Computed values

elementary step Mo(CH$_2$CHCH$_2$)$_4$* → Mo(CH$_2$CHCH$_2$)$_3$* + CH$_2$CHCH$_2$* on Mo(110) at an H precoverage of 11.4 nm⁻², 1.75 nm² cell / RPBE//rev-vdW-DF2 / ΔΔE_TS (covered − clean, each vs. gas phase): 1.49 eV
reaction HI* → H* + I* on Ru(0001) precovered with 2.9 tmm per nm², 1.02 nm² cell, tmm: trimethylenemethane / optB88-vdW//rev-vdW-DF2 (remark: the same calculation in rev-vdW-DF2 missed its lab check on clean surfaces' barriers; the clean surface's value is doubtful; it binds differently on the clean surface) / ΔΔE_TS (covered − clean, each vs. gas phase): 0.84 eV
elementary step NiCl* → Ni* + Cl* on the Si-terminated NiSi$_2$(111) surface bearing 15.6 pre-adsorbed Ni per nm², 1.15 nm² cell / r²SCAN+rVV10//rev-vdW-DF2 (remark: the same calculation in rev-vdW-DF2 missed its lab check on clean surfaces' barriers; the saddle has no imaginary mode on a rigid slab; the clean surface was searched harder than the layer) / ΔΔE_TS (covered − clean, each vs. gas phase): 0.04 eV
the reaction HCHO* → CH2* + O* on Rh(111) precovered with 1.9 (Cp) per nm², 1.57 nm² cell / r²SCAN+rVV10//rev-vdW-DF2 (remark: the same calculation in rev-vdW-DF2 missed its lab check on clean surfaces' barriers; the slab's lower magnetic state isn't used; the clean surface's cell may differ in width) / ΔΔE_TS (covered − clean, each vs. gas phase): 0.01 eV
reaction Mo(C6H6)* → Mo(cyclo[CCHCHCHCHCH])* + H* on Si-terminated Mo3Si(110) precovered with 17.7 Si per nm², 1.35 nm² cell / optB88-vdW//rev-vdW-DF2 (remark: the same calculation in rev-vdW-DF2 missed its lab check on clean surfaces' barriers; the barrier may be far too high, as the path may not begin at the reactant's lowest pose; the surface itself rearranges; the search may have missed a lower arrangement of the layer; the barrier may be too low, as DFT didn't follow the whole path; it binds differently on the clean surface) / ΔΔE_TS (covered − clean, each vs. gas phase): -0.11 eV
SiH$_3$CH$_3$* dissociation into SiH$_2$CH$_3$* and H* on the Si-terminated (112) surface of tetragonal MoSi$_2$ with 6.5 preadsorbed Br atoms per nm², 1.24 nm² cell / rev-vdW-DF2 (remark: this method missed its lab check on clean surfaces' barriers; the layer has a lower arrangement that the search missed; the surface itself rearranges; the layer rearranges into a higher form than its reference, and a lower one may exist; it binds differently on the clean surface) / ΔΔE_TS (covered − clean, each vs. gas phase): 0.84 eV
Ni(CH$_2$CHCH$_2$)$_2$(ad) → Ni(CH$_2$CHCH$_2$)(CH$_2$CHCH)(ad) + H(ad) on Ni/Si-terminated NiSi(111) precovered with 7.8 × 10¹⁴ Ni atoms/cm², 1.16 nm² cell / optB88-vdW//rev-vdW-DF2 (remark: the same calculation in rev-vdW-DF2 missed its lab check on clean surfaces' barriers; the barrier may be far too high, as the path may not begin at the reactant's lowest pose; a lower path, on which other bonds change too, may exist; it binds differently on the clean surface) / ΔΔE_TS (covered − clean, each vs. gas phase): -0.61 eV
step CH$_3$OH* → CH$_3$O* + H* on hfac-precovered Ir(211) (1.6 hfac/nm²), 1.82 nm² cell, hfac: hexafluoroacetylacetonate / RPBE//rev-vdW-DF2 (remark: the clean surface's cell may differ in width) / ΔΔE_TS (covered − clean, each vs. gas phase): -0.30 eV
the reaction Si3H8* → SiH3SiH2SiH2* + H* on Si-terminated C54-TiSi2(111) precovered with 5.9 I per nm², 1.36 nm² cell / rev-vdW-DF2 (remark: this method missed its lab check on clean surfaces' barriers; the layer has a lower arrangement that the search missed; the layer rearranges into a higher form than its reference, and a lower one may exist; it binds differently on the clean surface) / ΔΔE_TS (covered − clean, each vs. gas phase): 0.77 eV
HI* decomposition into H* + I* on aluminum/scandium-terminated Al$_3$Sc(111) with 6.0 I per nm² already adsorbed, 1.16 nm² cell / RPBE//rev-vdW-DF2 (remark: it binds differently on the clean surface; the clean surface's value is doubtful) / ΔΔE_TS (covered − clean, each vs. gas phase): 0.71 eV
reaction Nb(Cp)* → Nb(cyclo[CCHCHCHCH])* + H* on Si-terminated NbSi2(10-12) precovered with 15.6 Si per nm², 1.53 nm² cell / rev-vdW-DF2 (remark: this method missed its lab check on clean surfaces' barriers; the layer has a lower arrangement that the search missed; the saddle has no imaginary mode on a rigid slab; the surface itself rearranges; counts from the reactant's rearranged layer; the layer is metastable; the barrier may be too low, as DFT didn't follow the whole path; the saddle is mainly another motion than the bond's breaking) / ΔΔE_TS (covered − clean, each vs. gas phase): 0.19 eV
reaction Si2Cl6* → 2 SiCl3* on Si-terminated PtSi(011) (axes b < a < c) precovered with 3.8 PF3 per nm², 1.58 nm² cell / rev-vdW-DF2 (remark: this method missed its lab check on clean surfaces' barriers; the layer has a lower arrangement that the search missed; the surface itself rearranges; only an estimate, as no saddle converged; the clean surface's value is doubtful; it binds differently on the clean surface) / ΔΔE_TS (covered − clean, each vs. gas phase): 0.65 eV
the reaction Co(tmeda)Cl2* → Co(CH3N(CH2)CH2CH2N(CH3)CH3)Cl2* + H* on Co/Si-terminated CoSi(100) precovered with 5.1 CH3 per nm², 1.56 nm² cell, tmeda: tetramethylethylenediamine / r²SCAN+rVV10//rev-vdW-DF2 (remark: the same calculation in rev-vdW-DF2 missed its lab check on clean surfaces' barriers; the energy of spin polarization is rev-vdW-DF2's; the barrier may be too low, as DFT didn't follow the whole path; the clean surface was searched harder than the layer; the slab's lower magnetic state isn't used; may be off by tenths of an eV, from the treatment of spin; it binds differently on the clean surface) / ΔΔE_TS (covered − clean, each vs. gas phase): 2.66 eV